DFT results

crystal & space group & case & functional & defect formation enthalpy ΔH$_f$ [eV] \\
\hline
Sc$_{10}$Ge$_4$N$_3$ & No. 139 & neutral Ge vacancy (V$_{Ge}$) (12-fold site), 34-atom simulation cell, with respect to the elemental phases & r2SCAN+D3(BJ) & 4.20 \\